wurtzite ZnO with 8.33% Cd on the cation sublattice, (0001) film at -2% biaxial strain, one quasi-random Zn44Cd4O48 cell, single domain | DFT (PBEsol) (remark: not checked against measurements; the gap is narrow, which makes responses unsure) | piezoelectric constant e33: 1.06 C/m² | piezoelectric constant e31: -0.81 C/m² | piezoelectric constant e15: -0.59 C/m² | piezoelectric constant e31,f of a clamped film: -1.32 C/m²